Computed values

Pd2Ge (P4/nmm), +1.2% equibiaxial strain in (001) by DFT (r2SCAN) → volume 16 Å³ per atom
TiGeO4 (P21/c) by MACE-MPA-0 (machine-learned potential) → volume 10 Å³ per atom
C14H18Br2At2N2 (P-1) by hybrid DFT (HSE06) → volume 15 Å³ per atom
LaMnIrP2 (F222) by MACE-MPA-0 (machine-learned potential) → lowest optical phonon at the zone centre (negative if imaginary) 35.57 cm⁻¹
ordered SrCd0.5Zn0.5OTe (P3m1) by hybrid DFT (HSE06) → volume 25 Å³ per atom
Fe3Al2 (Fdd2), -2.4% equibiaxial strain in (010) by PBEsol+DMFT → largest lasting moment of a d shell in the paramagnet 1.101 μB, largest instantaneous moment of a d shell 2.010 μB, mass enhancement of the quasiparticles 2.500
Hg2SnGeBi3P (P1) by DFT (r2SCAN) → volume 32 Å³ per atom
cubic Laves phase uranium dialuminide, uniaxial strain ∥ [001]: +2.4% by DFT (PBEsol) → magnetic moment 0.8 μB per atom
ordered In0.75Ga0.25S (Cm) by HSE06+D3(BJ) → calculated band gap 1.8 eV
La4SnSe3 (I4/mmm), -1.5% uniaxial strain along [110] by DFT (PBEsol) → density of states within about 0.2 eV of the Fermi level 0.442 states/eV per atom, energy relative to the unstrained cell 1.358 meV/atom, uniaxial stress, positive in tension -0.990 GPa
Al5As4Sb (I-4), +2.25% uniaxial strain along [001] by DFT (PBEsol) → calculated smallest direct gap 1.520 eV
Zn3In2Se6 (R3) by WC → hole mass (harmonic mean over directions) 0.293 m_e